Simulation summary

Crystal & Space group & Method & Result \\
\hline
thallium(I) selenite & #150 & mBJ & calculated excess of the least direct gap over the band gap in mBJ 0.19 eV \\
F1 N1 O2 Th2 & #115 & DFT-HSE06 & calculated least direct gap 4.90 eV; density 9.78 g/cm³ \\